First-principles data

At the HSE level, rhombohedral Sr2Rh3Pt in R-3m, no. 166 (pressurized to 2.5 GPa) shows an average DOS within approximately ±0.2 eV of the Fermi level of 0.402 states/eV per atom.